Calculated properties

* YRhH6 [R-3m]: hybrid DFT (HSE06) c13 43.47 GPa, c33 135.2 GPa, c44 37.73 GPa, Voigt-Reuss-Hill Poisson ratio ν_VRH 0.248, speed of sound (longitudinal, polycrystalline) 5.399 km s⁻¹, transverse wave speed c_T in a polycrystalline solid 3.126 km s⁻¹
* BaCaMg [Imma]: DFT (LDA) computed band gap 0.00 eV
* WRu2Zn [Fm-3m], at a pressure of 10 GPa: DFT (LDA) (remark: without LO-TO splitting) highest-frequency Γ mode without LO–TO splitting 263 cm-1
* 6H-SiC [P63mc], +2% biaxial strain in the (11-20) plane: Vashishta (force field) strain energy E_s 11.22 meV per atom, mean in-plane stress (negative in compression) 8.393 GPa
* MnRu2Al [R-3m]: PBEsol+SOC average DOS within approximately ±0.4 eV of the Fermi level 0.459 states/eV per atom, largest single-site spin moment (m_max) 2.444 μ_B, maximum absolute local orbital moment 0.021 μ_B
* Ge2SSeTe2 [P3m1]: r2SCAN+rVV10 volume 24.7 Å3/atom
* AcRhH6 [R-3m], (0001) biaxial strain, ε = -2%: PET-OMat-S+D3(BJ) (machine-learned potential) mean in-plane stress (negative in compression) -3.126 GPa
* B4P2AsSb [Amm2], at a pressure of 2.5 GPa: GFN1-xTB (tight binding) volume 13.1 Å3/atom
* Sr2Ir2InSi [P4mm]: vdW-DF2 average DOS within approximately ±0.2 eV of the Fermi level 0.563 states/eV per atom
* V2IrCu [P4/mmm]: DFT (PBEsol) bulk resistivity at room temperature 52.5 μΩ-cm
* CsNaLiTaS4 [I-4], at a pressure of 1 GPa: DFT (r2SCAN) unit-cell parameter a 6.984 Å, c-axis length 8.803 Å, ρ 3.651 g/cm^3, average nearest-neighbor distance ⟨d_NN⟩ 2.518 Å, shortest S–neighbor distance in the first coordination shell 2.275 Å, maximum distance from S to its first-shell neighbors 2.533 Å
* RuCuAl [P4/nmm]: hybrid DFT (HSE06) lowest Γ-point phonon frequency excluding acoustic modes (imaginary reported as negative) 124.1 cm-1
* Ta2Nb2AsP3 [Cm]: DFT (PBEsol) transverse wave speed c_T in a polycrystalline solid 3.518 km s⁻¹, Θ_D (elastic) 463.2 K
* W10CuAg [Immm]: hybrid DFT (HSE06) average DOS within approximately ±0.4 eV of the Fermi level 0.560 states/eV per atom, ΔE_mix vs. Cmmm W5Ag and Cmmm W5Cu -0.291 meV per atom
* BaCaZnTe3 [Cmcm]: PBEsol+D3(BJ) computed band gap 1.27 eV
* W8Pd [I4/mmm]: DFT (PBEsol) lowest Γ-point phonon frequency excluding acoustic modes (imaginary reported as negative) 69.26 cm-1